DFT results

r²SCAN ΔSCF on r²SCAN+rVV10 geometries gives a surface O atom (bonded to 2 Hf, and to Hf of the adsorbate; 1.0 Å below the adsorbate-free surface's top heavy atom) beside reacted Hf(NMe2)4 (split into C6H19HfN3 (with H from the slab, on Hf and O) and C2H7N (with H from the slab, with no bond to the surface)) on hydroxyl-terminated monoclinic HfO2 (-111) (terminal OH: 2.3 nm⁻², bridging OH: 2.3 nm⁻², H2O: 2.3 nm⁻²) (coverage 0.76 per nm²) (remark: its lab check passed, but had no case like this; other products may be lower) an EB(O 1s) (adsorbate-free surface E_vac = 0, calibrated to one experimental line) of 534.63 eV, an EB(O 1s) − EB(substrate O 1s) of -0.11 eV, an initial-state contribution to the substrate-referenced oxygen 1s binding-energy shift of -0.16 eV and a final-state term of ΔEB(O 1s) relative to the substrate peak of 0.05 eV.

transition-state theory on HSE06-D3(BJ)//r²SCAN+rVV10 predicts that the reaction Ga(C2H5)2* → GaC2H5* + H* + C2H4(g) (β-hydride elimination; the group's β H atom goes to a surface Ge atom that is three or more bonds from its site) at the two atoms of one dimer (Ge-Ga(C2H5)2 and Ge-H) on otherwise clean Si(001)-2×1, with its top layer of Ge (2.36 nm² cell) (remark: not checked against measurements; the surface rearranged as it relaxed) has a log₁₀[k(400 °C)/s⁻¹] for the barrier-crossing step of 5.6, a log₁₀[k(600 °C)/s⁻¹] for the barrier-crossing step of 7.2, a log₁₀[k(800 °C)/s⁻¹] for the barrier-crossing step of 8.2 and a log₁₀[k(1000 °C)/s⁻¹] for the barrier-crossing step of 8.9.